First-principles data

[HSE12s] Y-124 (Ba₂YCu₄O₈), lithium replacing copper (Li_{Cu}) (site 1 of 2), with 12.5% lithium: mean density of states in a window of roughly ±0.4 eV centred on EF = 0.129 states/eV per atom
[PBEsol] RbCo₂Se₂ (space group I4/mmm): mean density of states in a window of roughly ±0.4 eV centred on EF = 0.863 states/eV per atom, spin polarization near EF = 23.17 %, Hill-averaged shear modulus GH = 30.25 GPa, E_VRH = 75.10 GPa, C11 = 104.5 GPa, C12 = 28.71 GPa
[r2SCAN] BaRh₂P₂ (space group I4/mmm), iridium replacing rhodium (Ir_{Rh}), 1/10 substitution: mean density of states in a window of roughly ±0.4 eV centred on EF = 0.632 states/eV per atom
[HSEsol] Ba₂TaRuO₆ (space group Cmmm): mean density of states in a window of roughly ±0.4 eV centred on EF = 0.055 states/eV per atom, spin polarization near EF = -99.75 %, maximum local spin moment = 0.659 μB
[r2SCAN+D3(BJ)+SOC] Mg2AuIn (space group P4/mmm), neutral Mg vacancy, 32-atom cell: mean density of states in a window of roughly ±0.4 eV centred on EF = 0.322 states/eV per atom
[PBEsol] Sc3CoIn (space group P63/mmc), Rh substituting for Co, 1 in 6: mean density of states in a window of roughly ±0.4 eV centred on EF = 0.844 states/eV per atom
[PBEsol] Ni₃Cu₃S₈ (space group R-3m), gold replacing copper (Au_{Cu}) (6-fold site), 1/6 substitution: mean density of states in a window of roughly ±0.4 eV centred on EF = 0.626 states/eV per atom
[PBEsol] V12AuSi3 (space group Pmmm): mean density of states in a window of roughly ±0.4 eV centred on EF = 1.199 states/eV per atom
[r2SCAN] Ti₂HfNb₂C₅ (space group R3m), tantalum replacing niobium (Ta_{Nb}) (site 2 of 2), 1/8 substitution: mean density of states in a window of roughly ±0.4 eV centred on EF = 0.253 states/eV per atom
[MS-PBEl] B2 CoAl, platinum replacing cobalt (Pt_{Co}), 1/16 substitution: mean density of states in a window of roughly ±0.4 eV centred on EF = 0.526 states/eV per atom
[PBEsol] CrNi6Sb (space group P4/mmm): mean density of states in a window of roughly ±0.4 eV centred on EF = 1.055 states/eV per atom, spin polarization near EF = 35.55 %, maximum local spin moment = 1.892 μB
[HSE06] C14 Laves phase BaMg₂: mean density of states in a window of roughly ±0.4 eV centred on EF = 0.680 states/eV per atom
[HISS] Hf₂ZrNbS₈ (space group P3m1): mean density of states in a window of roughly ±0.4 eV centred on EF = 0.157 states/eV per atom
[BEEF-vdW] C14 NbCo₂ (space group P6₃/mmc), hafnium replacing niobium (Hf_{Nb}), 1/12 substitution: mean density of states in a window of roughly ±0.4 eV centred on EF = 1.547 states/eV per atom, spin polarization near EF = -14.11 %, total magnetic moment per cell = 18.09 μB, maximum local spin moment = 1.146 μB
[HSE06] TiV₂WSi₈ (space group P2), neutral missing silicon atom (Va_{Si}) (site 1 of 8), 36-atom simulation cell: mean density of states in a window of roughly ±0.4 eV centred on EF = 0.286 states/eV per atom
[LDA] Ta₃WS₇Se (space group Cm), neutral interstitial nitrogen atom (Nᵢ), 36-atom simulation cell: mean density of states in a window of roughly ±0.4 eV centred on EF = 0.432 states/eV per atom
[HSE06] Ti₂Sn (space group P6₃/mmc), copper replacing tin (Cu_{Sn}), 1/12 substitution: mean density of states in a window of roughly ±0.4 eV centred on EF = 0.519 states/eV per atom
[HSEsol] ZrMnCu₄ (space group F-43m): mean density of states in a window of roughly ±0.4 eV centred on EF = 0.438 states/eV per atom, spin polarization near EF = -23.80 %, maximum local spin moment = 4.419 μB
[r2SCAN+SOC] Co₂CuAl₃ (space group P4/mmm), nickel replacing copper (Ni_{Cu}), 1/4 substitution: mean density of states in a window of roughly ±0.4 eV centred on EF = 0.392 states/eV per atom
[v2-sregTM] TaPt₂S₃Se₃ (space group P3m1), neutral missing tantalum atom (V_{Ta}), 36-atom simulation cell: mean density of states in a window of roughly ±0.4 eV centred on EF = 0.257 states/eV per atom
[LDA] Zr₄NiCu (space group P4/mcc): mean density of states in a window of roughly ±0.4 eV centred on EF = 1.223 states/eV per atom
[r2SCAN] V₁₂Al₃Ge (space group Pmmm), neutral antisite vanadium on the aluminum sublattice (site 2 of 2), 32-atom simulation cell: mean density of states in a window of roughly ±0.4 eV centred on EF = 1.207 states/eV per atom
[PBEsol] T′-La₄Ni₃O₈, tellurium replacing nickel (Te_{Ni}) (site 2 of 2), 1/6 substitution (remark: doubtful): mean density of states in a window of roughly ±0.4 eV centred on EF = 0.222 states/eV per atom, spin polarization near EF = -16.68 %, total magnetic moment per cell = 0.669 μB, maximum local spin moment = 0.683 μB
[HSE06] Ba₂Pt₅Au₅ (space group Pmmm): mean density of states in a window of roughly ±0.4 eV centred on EF = 0.305 states/eV per atom, Hill-averaged shear modulus GH = 50.55 GPa, E_VRH = 133.3 GPa, ν_VRH = 0.319